At the GGA-PBEsol level, a S_As center (site 2 of 4) in Al3B3As4Sb2 (space group P3m1, No. 156) (1 out of 12) (remark: doubtful) shows a total spin moment ms of the cell of 0.108 Bohr magnetons and a maximum site-projected spin moment of 0.015 Bohr magnetons.

According to GGA-PBEsol, a Te_I center in KICl2 (potassium dichloroiodate(I)) (space group R-3m, No. 166) (1 out of 7) has a total spin moment ms of the cell of 1 Bohr magnetons and a maximum site-projected spin moment of 0.436 Bohr magnetons.